DFT results

compound  space group  system  theory  ionization potential [eV]
CdSiNSb  P3m1  (11-20) surface, 3.9 Å film  PBE  4.89
ZnBi₂Se₄  R-3m, #166  isolated sheet, 1 layer  PBE+D3(BJ)  5.54